Computed values

1. In2GaGeS3 in P-3m1: r2SCAN with independent particles and HSE06's gap, where absorption reaches 1 per μm (remark: 0.57 eV above the gap) photon energy at which the absorption coefficient reaches 1 μm⁻¹ 1.36 eV
2. AgAt in F4̄3m, No. 216: r2SCAN+rVV10 V/N 37.5 A^3/atom
3. CsNa₂Ge₂Cl₇ in Fmm2, No. 42: r2SCAN density ρ 2.81 g/cm3, E_hull (compound itself excluded from the hull) 11 meV atom⁻¹, cohesion energy 3.20 eV per atom
4. SnGeSe2 in Cm: HSE06 calculated minimum direct energy gap 0.50 eV
5. VMo2 in P-3m1, (02-21) surface: r2SCAN vacuum work function 4.09 eV
6. BeSiS₃ in P4₂/mnm, No. 136: r2SCAN shear modulus 32 GPa, E 79 GPa
7. U2Fe2C3 in C2/m: r2SCAN V/N 12.6 A^3/atom
8. LiAl₂AsS₂ in I4̄m2, No. 119: evGW0 calculated bandgap energy 3.68 eV
9. (ClF₄)(BF₄) in Amm2, No. 38: r2SCAN+rVV10 V/N 11.8 A^3/atom
10. Bi₃Se₄ in R3̄m, No. 166: r2SCAN ωp,mid/ωp,max (principal values) 1, flat-surface absorptance averaged over the solar spectrum 48 %, visible light transmittance of a film 10 nm thick 13 %, localized surface plasmon resonance quality factor −ε1/ε2 at 633 nm 0.00, optical reflectivity at a wavelength of 633 nm 50 %, reflectivity difference ΔR between polarisations at λ = 633 nm 6 points
11. HfTiNb4O8N4 in P21: HSE06 calculated bandgap energy 3.00 eV
12. (SF₃)(BF₄) in P2₁/m, No. 11: HSE06+D3 calculated minimum direct energy gap 7.55 eV, density ρ 2.40 g/cm3, E_hull (compound itself excluded from the hull) -14 meV atom⁻¹
13. LaAg8Al4 in I4/mcm, element: La: a learned potential, harmonic, on a structure that the potential relaxed and DFT didn't minimum optical mode frequency at Γ from a machine-learning force field (MLFF, imaginary modes negative) 32 cm⁻¹, ω_max(Γ) (MLIP, no LO-TO splitting) 305 cm⁻¹, minimum phonon frequency over cell-doubling q-points with a machine-learned interatomic potential (negative values denote imaginary frequencies) 26 cm⁻¹, largest imaginary phonon frequency from a machine-learning potential (given as negative, 0 if none) 0 cm⁻¹, phonon ω_max (MLIP) 306 cm⁻¹, average phonon frequency from a machine-learning interatomic potential 147 cm⁻¹
14. WMoSe3S in P3m1: DD-RSH-CAM with spin-orbit coupling calculated bandgap energy 1.05 eV
15. CaLa₂Th(BO₃)₄ in P1̄, No. 2: r2SCAN density ρ 5.42 g/cm3, E_hull (compound itself excluded from the hull) 29 meV atom⁻¹, cohesion energy 7.04 eV per atom
16. vasilite (Pd₁₆S₇), spin-orbit: if heavy: r2SCAN line resistivity at 8 nm linewidth and 300 K (square cross-section, r2SCAN with any spin-orbit coupling correction) 224.2 μΩ cm